PET-OMat-S (machine-learned potential) gives WMn (space group R$\bar{3}$m) (remark: not the ground state) a total energy with respect to the Cmm2 structure of 220.1 meV atom⁻¹.